Compound	Symmetry	Case	Theory	Result
Hf₄NiSn	P4/mcc, No. 124	Bi incorporated on the Sn sublattice (BiSn), 1-in-4 replacement	HSE	DOS near E_F (about ±0.4 eV) 0.699 states/eV per atom
K₂LiInAs₂ (110)	Cmce, No. 64	slab thickness = 4.9 Å	HSE	ionisation energy 3.54 eV
Co2PtNi4	Imm2	-	r²SCAN-L	net magnetic moment μ 0.92 Bohr magnetons per atom
Nb3Ir4Zn	P4/mmm	Ru substituting for Ir (next to 4 Ir and 8 Nb), 1 in 16	GGA-PBEsol	substitutional energy 0.86 eV